Computed values

We ran HSE on Ag2CaSiS4 (Pmn21) and found that its calculated minimum direct band gap is 3.268 eV.